Simulation summary

When AgGaTe2 (space group P-4m2) is calculated with vdW-DF-cx, the arithmetic mean of the Voigt and Reuss shear moduli is 17.10 GPa, the polycrystalline Young's modulus (Hill) is 46.70 GPa, the elastic stiffness c11 is 75.61 GPa, the elastic stiffness c12 is 39.29 GPa, the elastic stiffness c13 is 53.65 GPa and the elastic stiffness c33 is 82.11 GPa.

We ran DFT-PBEsol on Pb2ZnGe2O7 (space group P-421m) and found that its cell volume per atom is 15.2 A^3/atom.

We ran DFT-r2SCAN on TiCr5In2 (space group P-4m2) (remark: doubtful) and found that its D_calc is 7.801 g/cm3 and its nearest-neighbor distance averaged over all atoms is 2.316 Å.

When AgIn₉Ni₅ (space group P31m) is calculated with DFT-r2SCAN, the cell length a is 7.670 Å, the c lattice constant is 5.386 Å, the D_calc is 8.682 g/cm3 and the nearest-neighbor distance averaged over all atoms is 2.648 Å.

When Ge₄NiPd₅ (space group Pm) (+1.5% uniaxial strain along [100], other dimensions held) is calculated with HSE12s, the density of states within about 0.2 eV of the Fermi energy is 0.152 states/eV per atom, the energy relative to the unstrained structure is 2.103 meV/atom and the σ_uniaxial (tensile > 0) is 2.874 GPa.

We ran DFT-HSE06 on AgNi₂S₄V (space group P4̄2m) and found that its maximum site-projected spin moment is 0.920 μB.

We ran PET-OMat-S (machine-learned potential) on CsIrS₂ (space group P6₃/mmc) and found that its bulk elastic modulus is 62 GPa.

When Co₆NiPt (space group Pmm2) is calculated with MACE-MPA-0 (machine-learned potential) (remark: without LO-TO splitting), the highest optical phonon frequency at Γ is 280 1/cm.